r2SCAN+rVV10 run on (101) surface of α-cristobalite SiO2 with 4.9 Q³ silanols per nm², reaction O-AlCl2* + H2O2 → O-AlCl(OOH)* + HCl (co-reactant's ligand exchange; following O-H* + AlCl3 → O-AlCl2* + HCl; the grafted Al is bonded to one O and one OH of the surface), simulation cell of area 1.63 nm² (remark: not checked against measurements) finished: energy of adsorption of the unreacted species (exothermic taken as negative) = -1.01 eV, reaction energy with reactants and products at infinite separation = 0.22 eV, pre-desorption reaction energy E_rxn (vs. separated reactants) = -0.25 eV, energy cost of releasing the product molecule from the surface into the gas phase = 0.46 eV
HSE06-D3(BJ)//r2SCAN+rVV10 run on adatom-reconstructed clean Ge(111)-2×2, reaction Ge2H6(g) → Ge2H5* + H* (dissociative adsorption; Ge2H5 goes to the Ge adatom and H to the Ge rest atom) at an adatom and the nearest rest atom (bare Ge and bare Ge), surface supercell of 1.66 nm² (remark: not checked against measurements) finished: precursor-state adsorption energy before reaction (negative = bound) = -0.56 eV, reaction energy relative to the separated reactants = -1.40 eV
ωB97M-V//r2SCAN+rVV10 run on otherwise clean InP(111)A-2×2, reaction AsH2C(CH3)3(g) + CH3* → AsHC(CH3)3* + CH4(g) (exchange with a surface group; the molecule's H atom bonds to the surface group's C atom, and the rest of the molecule stays on the surface) at a surface In atom, a neighbouring P bears H, 1.80 nm² cell (remark: not checked against measurements) finished: precursor-state adsorption energy before reaction (negative = bound) = -0.89 eV, energy of the separated products relative to the separated reactants = -1.22 eV, pre-desorption reaction energy, from separated reactants to adsorbed products = -1.46 eV, E_des (product) = 0.23 eV
rev-vdW-DF2//r2SCAN+rVV10 run on rutile SnO2(110), hydroxylated with 4.7 terminal OH/nm² and 4.7 bridging OH/nm², reaction O-H* + InEt3 → O-InEt2* + C2H6 (first ligand exchange), surface supercell of 1.29 nm² (remark: not checked against measurements; charge probably enters the slab's conduction band, so it's sensitive to the k-mesh and method; sensitive to the slab's thickness) finished: precursor-state adsorption energy before reaction (negative = bound) = -0.94 eV
rev-vdW-DF2//r2SCAN+rVV10 run on H/Si(100)-(2×1) with one H at each end of every dimer, reaction Si-H* + AlEt3 → Si-Et* + AlHEt2 (ligand's swap with surface hydrogen), simulation cell of area 1.18 nm² (remark: not checked against measurements) finished: energy of adsorption of the unreacted species (exothermic taken as negative) = -0.70 eV, reaction energy with reactants and products at infinite separation = -0.16 eV, energy of reaction ΔEr at the most favourable site studied (reactants and products both separated) = -0.20 eV, pre-desorption reaction energy E_rxn (vs. separated reactants) = -0.68 eV, energy cost of releasing the product molecule from the surface into the gas phase = 0.53 eV
rev-vdW-DF2//r2SCAN+rVV10 run on CuCl(110) surface, ligand transfer Cl* + HBr → Br* + HCl, which hands Br to a top Cu atom (originally bonded to 3 Cl), cell area 1.60 nm² (remark: not checked against measurements; the whole slab distorted, so it may not be the real surface) finished: adsorption energy of the unreacted molecule (negative = exothermic) = -0.29 eV, ΔE (separated reactants → separated products) = -0.24 eV, energy of the adsorbed product state with respect to the separated reactants = -0.51 eV, reaction energy of the product desorption step = 0.27 eV
HSE06-D3(BJ)//r2SCAN+rVV10 run on otherwise clean GaAs(111)A-2×2, reaction AsH2C(CH3)3(g) + CH3* → AsHC(CH3)3* + CH4(g) (exchange with a surface group; the molecule's H atom bonds to the surface group's C atom, and the rest of the molecule stays on the surface) at a surface Ga atom, neighbouring As site occupied by H, cell area 1.66 nm² (remark: not checked against measurements) finished: precursor-state adsorption energy before reaction (negative = bound) = -1.13 eV, energy of the separated products relative to the separated reactants = -1.19 eV, pre-desorption reaction energy, from separated reactants to adsorbed products = -1.41 eV, E_des (product) = 0.22 eV
ωB97M-V//r2SCAN+rVV10 run on LiF(100) surface, ligand transfer F* + SiF2Cl2 → Cl* + SiF3Cl, which hands Cl to a top Li atom (originally bonded to 5 F), cell area 1.18 nm² (remark: not checked against measurements) finished: adsorption energy of the unreacted molecule (negative = exothermic) = -0.40 eV, ΔE (separated reactants → separated products) = -0.29 eV, energy of the adsorbed product state with respect to the separated reactants = -0.57 eV, reaction energy of the product desorption step = 0.29 eV